{"compound": "HfSi2Ge3N8", "space_group": "C2/m", "method": "r2SCAN+D3(BJ)-ATM", "theoretical band gap [eV]": 1.55}
{"compound": "Ba3Zn2Sb4", "space_group": "C2/m", "method": "LDA+U", "volume [Å³/atom]": 31.2}
{"compound": "In4Al3P2Sb5", "space_group": "R3m", "system": "on the lattice of In4Al3As2Sb5", "method": "r2SCAN meta-GGA", "mean distance to the nearest neighbour [Å]": 2.652, "mean distance from the P site to its 4 nearest neighbours [Å]": 2.609}
{"compound": "Co2Mo", "space_group": "Immm", "method": "PET-OMat-S (machine-learned potential)", "volume [Å³/atom]": 12.1}